compound	system	method	remark	result
thermal ALD of Ni2Si on Ni-terminated δ-Ni2Si(100) (axes b < a < c) from Ni(Me-amd)2, then SiH3Cl	doses: 10 Pa for 2 s then 100 Pa for 10 s, with 5 s purges, Me-amd: N,N'-dimethylacetamidinate	a mean-field microkinetic model on r2SCAN+rVV10//rev-vdW-DF2 (worse than guessing on published processes)	this model missed its lab check; growth from the precursor alone may be false; the precursor already loosens a ligand as it lands; the model has no sink for the precursor's carbon, so any that stays limits growth; saturation is unsure, as dense layers rebuild the surface; unlimited, CVD-like growth from an endless supply of gas, off the film's composition, with solid C favoured	net Ni GPC at 100 °C 57 atoms/nm²; net Si GPC at 100 °C 0.35 atoms/nm²; net Ni GPC at 200 °C 15000 atoms/nm²; net Si GPC at 200 °C 9.0 atoms/nm²; net Ni GPC at 300 °C 130000 atoms/nm²; net Si GPC at 300 °C 260000 atoms/nm²
Ni(acac)2/purge/SiCl4/purge/H2/purge thermal ALD cycle for NiSi on NiSi(111) (Ni/Si termination)	doses: 10 Pa for 2 s then 100 Pa for 10 s then 100 Pa for 10 s, with 5 s purges, acac: acetylacetonate	a mean-field microkinetic model on rev-vdW-DF2 (worse than guessing on published processes)	this model missed its lab check; growth from the precursor alone may be false; the model has no sink for the precursor's carbon, so any that stays limits growth; saturation is unsure, as dense layers rebuild the surface; no growth of NiSi, with solid SiO2 favoured; that may be false, as this functional puts deposition too far uphill	net Ni GPC at 100 °C 0.00 atoms/nm²; net Si GPC at 100 °C 0.00 atoms/nm²
thermal ALD of NiSi2 on Si-terminated NiSi2(111) from NiCp(NO), then Si2Cl6, then H2	doses: 10 Pa for 2 s then 100 Pa for 10 s then 100 Pa for 10 s, with 5 s purges	a mean-field microkinetic model on r2SCAN+rVV10//rev-vdW-DF2 (worse than guessing on published processes)	this model missed its lab check; growth from the precursor alone may be false; the model has no sink for the precursor's carbon, so any that stays limits growth; some by-products' volatility is assumed; saturation is unsure, as dense layers rebuild the surface; no growth of NiSi2, with solid SiO2 favoured; that may be false, as this functional puts deposition too far uphill	net Ni GPC at 400 °C 0.11 atoms/nm²; net Si GPC at 400 °C 0.058 atoms/nm²